Task: estimate the DFT (PBEsol) result for a neutral Si vacancy (site 2 of 2) in MoSi3C4 in Pmm2 (32-atom cell).
Answer: density of states within about 0.4 eV of the Fermi energy 0.379 states/eV per atom

Task: estimate the hybrid DFT (HSE06) result for Ni5Ge in Cmmm.
Answer: total magnetic moment per atom 0.58 μB per atom

Q: What does GAM give for a Sb dopant on a Se site in K5CoSeO2 in P4/mmm, no. 123 (1 in 4) (remark: doubtful: it includes the strain energy of another functional's geometry)?
A: The energy of substitution is 2.00 eV.

Q: What does GAM give for an In dopant on an Al site in PuCoAl in P-62m, no. 189 (16.7% In) (remark: doubtful)?
A: The density of states within about 0.4 eV of the Fermi energy is 2.111 states/eV per atom, the degree of spin polarisation around EF is 70.37 %, the total magnetization of the cell is 28.73 μ_B and the largest single-site spin moment (m_max) is 5.327 μ_B.